- low-density amorphous structure of InGaZnO₄ at 4.75 grams per cubic centimetre, Zn atom (neighbours O at 1.89, 1.96, 1.96 and 2.07 Å; nearest metal Ga at 2.99 Å; 5.54 Å from the defect) at an O vacancy holding one H (charge 0; as H on metal; the missing O was bonded to 2 In and 1 Zn; nearest metals Zn at 1.7 Å, In at 2.3 Å, In at 2.4 Å, Ga at 3.2 Å and Ga at 3.7 Å): HSE06 on r2SCAN geometries (remark: a learned potential made the glass; this form is never the stable one in HSE06) l = 0 component of the spin population in the atom's PAW augmentation sphere 0.002 electrons, p contribution to the atom's net spin in its projector augmented-wave (PAW) sphere 0.003 electrons, d-projected spin population within the atomic PAW sphere 0.002 electrons